Simulation summary

Q: What does r2SCAN give for trigonal Ag2SnBi [P3m1, no. 156]?
A: The density of states within about 0.4 eV of the Fermi level is 0.396 states/eV per atom.

Q: What does rVV10 give for monoclinic Si2HCl5 [P21/c, no. 14] (under 1 GPa pressure) (remark: doubtful)?
A: The mean electron mass is 2.00 electron masses.

Q: What does rev-vdW-DF2 give for monoclinic Bi6S2Te7 [C2/m, no. 12]?
A: The theoretical band gap is 0.26 eV.

Q: What does r2SCAN give for triclinic Na8Mo2N4SO3 [P1, no. 1] (under 2.5 GPa pressure)?
A: The mean electron mass is 1.18 electron masses.

Q: What does r²SCAN+rVV10 give for tetragonal KHCl2 [I4/mcm, no. 140]?
A: The energy of formation is -1.48 eV per atom.

Task: estimate the HSE06 result for rhombohedral B2Al3NP4 [R3m, no. 160].
Answer: theoretical smallest direct gap 0.785 eV

Task: estimate the HSE06 result for monoclinic C3H9Br2IS [C2/c, no. 15] (under 4 GPa pressure) (remark: without LO-TO splitting).
Answer: top optical phonon 3237 cm⁻¹

Task: estimate the HSE06 result for rhombohedral MnCo4Te6 [R-3, no. 148] (biaxial ε∥ = -1%, (0001) plane) (remark: not the ground state).
Answer: net moment 0.69 μB per atom

Q: What does MACE-MPA-0 (machine-learned potential) give for rhombohedral RhCo [R-3m, no. 166]?
A: The energy of formation is 0.08 eV per atom.

Task: estimate the r2SCAN result for orthorhombic Co3Ni5 [Pmm2, no. 25].
Answer: net moment 1.15 μB per atom

Q: What does MACE-MPA-0 (machine-learned potential) give for monoclinic ordered Hf0.75Zr0.25Ru [C2/m, no. 12]?
A: The energy of formation is -0.77 eV per atom.

Task: estimate the rev-vdW-DF2 result for Ga2SeS [R3m].
Answer: lowest optical phonon at the zone centre (negative if imaginary) 62.02 cm⁻¹